Calculated properties

Compound; Symmetry; System; Theory; Remark; Result; measured
Ti2Ni3Si4; P-3m1; (11-20) surface, 5.7 Å slab; DFT-HSE06; doubtful: it includes the strain energy of another functional's geometry; surface formation energy 1.85 J/m²; -
AuSn3Te4; R3m; neutral Te-on-Au antisite, 32-atom cell; DFT-PBEsol; -; electronic DOS in a window of about ±0.4 eV centered on the Fermi energy 0.312 states/eV per atom; -
InGeTe3; P-31m; Bi_Te, x_Bi = 16.7%; r2SCAN+rVV10; -; calculated highest occupied to lowest unoccupied eigenvalue gap 0.000 eV; -
Zr3PdPt3As4; Cm; -; DFT-HSE06; -; E_f -1.00 eV atom⁻¹; -
Ac2CoSnO6; C2/m; V_Ac (q = 0), supercell size: 30 atoms; DFT-r2SCAN; not the ground state; "total spin moment ms of the cell 12 μB; largest on-site spin moment 3.013 μB"; -
orthorhombic perovskite potassium metaniobate; -; Ba_K, on 1 of 6 sublattice sites; DFT-HSE06; -; "calculated largest gap near EF 2.947 eV; calculated highest occupied to lowest unoccupied eigenvalue gap 0.000 eV"; -
X1-gadolinium orthosilicate; -; Ga_Si, on 1 of 4 sublattice sites; HISS; -; "calculated largest gap near EF 4.343 eV; calculated highest occupied to lowest unoccupied eigenvalue gap 2.430 eV; total spin moment ms of the cell 55 μB; largest on-site spin moment 6.941 μB"; undoped Gd2SiO5 (monoclinic, P21/c): band gap = 5.95 eV (single crystal)
In6TeSe2S12; I4/m; -; DFT-PBEsol; -; E_f -0.37 eV atom⁻¹; -
tetragonal trilead tetraoxide; -; P_O (site 2 of 2), on 1 of 16 sublattice sites; mBEEF; doubtful: it includes the strain energy of another functional's geometry; substitution energy 4.27 eV; -
Hf2Ti3C4; C2/m; B_C (next to 1 Hf and 5 Ti), on 1 of 12 sublattice sites; DFT-PBEsol; -; electronic DOS in a window of about ±0.4 eV centered on the Fermi energy 0.293 states/eV per atom; -
La3Rh18Ga2Si10; C2; middle pair; rev-vdW-DF2; -; electronic DOS in a window of about ±0.4 eV centered on the Fermi energy 0.389 states/eV per atom; -
Ca4AgAu3Pb8; I-42m; -; DFT-r2SCAN; -; mean atomic volume 26.5 Å^3/atom; -